1. Cu8Sb, (110) film, about 11 Å thick, with Ag for the outermost Cu: r²SCAN work function 4.58 eV